{"formula": "Al2SeS", "case": "nanosheet, on the lattice of Ga2SeS", "xc": "PBE+D3", "ionization potential [eV]": 5.9}
{"formula": "AlW2", "sg": "Fmmm", "xc": "LDA (VWN)", "electronic density of states near the Fermi level (within about 0.2 eV) [states/eV per atom]": 0.542, "average Fermi velocity [10⁵ m/s]": 5.607}
{"formula": "low cristobalite (silica)", "experimental value": "SiO2 (phase not stated): band gap 9.0 eV (indirect)", "xc": "DFT-LDA", "calculated bandgap energy [eV]": 7.0}
{"formula": "Hf3S5Se", "case": "nanosheet, +1.5% biaxial strain in its plane", "xc": "RPBE", "calculated direct band gap [eV]": 1.867}